Calculated properties

Be on B's site next to interstitial H in cubic BAs in F-43m (charge 0, Cs symmetry, local vibrational mode: the 5th highest of 5, in a phonon gap) was studied in DFT-r2SCAN, where its angle of the motion from a ⟨111⟩ direction (for the defect's Be) equals 17 degrees.